Simulation summary

Calculations on an unsaturated bond on a Si atom bonded to three other Si atoms, close to the interface of HfO2 on Si(001) (0.6 Å into the Si from interface 1, the upper (001) face of Si against HfO2, total charge +1, reaction: among the atoms of Si-H + H on an anion, a step that breaks Si-H and O-H and forms Si-H and O-H) with r²SCAN (remark: one path at one site in one model; the end is hardly a minimum; the end differs between HSE06 and r2SCAN; the same calculation in HSE06 missed its lab check) yield a ΔE of the final state (reference: dangling bond alone at q = 0, free H2, one hole at the Si VBM) of 0.30 eV.
Calculations on a Si dangling bond (backed by two N and one O) near the interface of Si2N2O on Si(001) (3.5 Å into the amorphous Si2N2O from interface 1, total charge +1, reaction: among the atoms of Si-H + H on an anion, a step that breaks O-H and forms H-H) with r²SCAN (remark: one path at one site in one model; the H2 is bound to the site; the end was held apart, and is no minimum; not checked against measurements) yield a ΔE of the final state (reference: dangling bond alone at q = 0, free H2, one hole at the Si VBM) of 0.38 eV.